compound	system	method	remark	result
reaction CHCHO* + O* → CHCO* + OH* on the Mo(111) surface	-	harmonic transition-state theory on optB88-vdW//rev-vdW-DF2	the same calculation in rev-vdW-DF2 missed its lab check on barriers	log10(k_f/s⁻¹) at 200 °C, per site at unit coverages -3.1; log10(k_f/s⁻¹) at 300 °C, per site at unit coverages -0.4; log10(k_f/s⁻¹) at 400 °C, per site at unit coverages 1.6; log10 of the reverse rate constant in s⁻¹ at 300 °C, per site at unit coverages 2.1
the reaction SiF2N(CH3)2* → N(CH3)2* + SiF2* on Si-terminated CoSi2(111)	-	harmonic transition-state theory on optB88-vdW//rev-vdW-DF2	the same calculation in rev-vdW-DF2 missed its lab check on barriers	log10 of the forward rate coefficient in s⁻¹ at 200 °C 4.0; log10 of the forward rate coefficient in s⁻¹ at 300 °C 5.6; log10 of the forward rate coefficient in s⁻¹ at 400 °C 6.8; log10 of the reverse rate constant in s⁻¹ at 300 °C, per site at unit coverages 10.7
reaction CH3C(CH)OH* + O* → CH3C(C)OH* + OH* on the Ru(0001) surface	-	harmonic transition-state theory on rev-vdW-DF2	this method missed its lab check on barriers	log10(k_f/s⁻¹) at 200 °C, per site at unit coverages 1.0; log10(k_f/s⁻¹) at 300 °C, per site at unit coverages 3.3; log10(k_f/s⁻¹) at 400 °C, per site at unit coverages 4.9; log10 of the reverse rate constant in s⁻¹ at 300 °C, per site at unit coverages 4.4
the reaction Rh(cod)(Cp)* → Rh(cod)* + (Cp)* on Rh(111) precovered with 3.8 NH per nm²	1.57 nm² cell, cod: 1,5-cyclooctadiene	harmonic transition-state theory on optB88-vdW//rev-vdW-DF2	the same calculation in rev-vdW-DF2 missed its lab check on clean surfaces' barriers; only an estimate, as no saddle converged; may be too fast, as any rise to the separated fragments isn't counted	log10 of the forward rate coefficient in s⁻¹ at 200 °C 2.7; log10 of the forward rate coefficient in s⁻¹ at 300 °C 4.4; log10 of the forward rate coefficient in s⁻¹ at 400 °C 5.6
CH3OH* → CH3O* + H* on Ir(111)	-	harmonic transition-state theory on RPBE//rev-vdW-DF2	-	log10 of the forward rate coefficient in s⁻¹ at 200 °C 5.7; log10 of the forward rate coefficient in s⁻¹ at 300 °C 6.9; log10 of the forward rate coefficient in s⁻¹ at 400 °C 7.7; log10 of the reverse rate constant in s⁻¹ at 300 °C, per site at unit coverages 9.3; log₁₀ of the surface reaction probability per collision from the gas phase at 300 °C -9.6
CH3C(C)CH2* → CH3C(C)CH* + H* on the Al-terminated RuAl(100) surface	-	harmonic transition-state theory on RPBE//rev-vdW-DF2	-	log10 of the forward rate coefficient in s⁻¹ at 200 °C -0.1; log10 of the forward rate coefficient in s⁻¹ at 300 °C 2.3; log10 of the forward rate coefficient in s⁻¹ at 400 °C 3.9; log10 of the reverse rate constant in s⁻¹ at 300 °C, per site at unit coverages 4.8
reaction Ni(CH3C(O)CHC(CH2)O)* → Ni* + CH3C(O)CHC(CH2)O* on Ni/Si-terminated NiSi(111)	-	harmonic transition-state theory on optB88-vdW//rev-vdW-DF2	the same calculation in rev-vdW-DF2 missed its lab check on barriers	log10 of the forward rate coefficient in s⁻¹ at 200 °C 4.7; log10 of the forward rate coefficient in s⁻¹ at 300 °C 6.1; log10 of the forward rate coefficient in s⁻¹ at 400 °C 7.1; log10 of the reverse rate constant in s⁻¹ at 300 °C, per site at unit coverages 2.9
reaction MoI* + H* → Mo* + HI* on Si-terminated hexagonal MoSi2(10-11)	-	harmonic transition-state theory on RPBE//rev-vdW-DF2	-	log10(k_f/s⁻¹) at 200 °C, per site at unit coverages -10.7; log10(k_f/s⁻¹) at 300 °C, per site at unit coverages -6.3; log10(k_f/s⁻¹) at 400 °C, per site at unit coverages -3.3; log10 of the reverse rate constant in s⁻¹ at 300 °C, per site at unit coverages 12.3
dissociation of adsorbed TiF3 into TiF2* and F* on Si-terminated C54 TiSi2(111)	-	harmonic transition-state theory on rev-vdW-DF2	this method missed its lab check on barriers; the saddle has no imaginary mode on a rigid slab	log10 of the forward rate coefficient in s⁻¹ at 200 °C 6.1; log10 of the forward rate coefficient in s⁻¹ at 300 °C 7.2; log10 of the forward rate coefficient in s⁻¹ at 400 °C 8.0; log10 of the reverse rate constant in s⁻¹ at 300 °C, per site at unit coverages 10.0
SiHI* → SiH* + I* on the Si-terminated TaSi2(10-12) surface	-	harmonic transition-state theory on RPBE//rev-vdW-DF2	-	log10 of the forward rate coefficient in s⁻¹ at 200 °C 6.6; log10 of the forward rate coefficient in s⁻¹ at 300 °C 7.7; log10 of the forward rate coefficient in s⁻¹ at 400 °C 8.4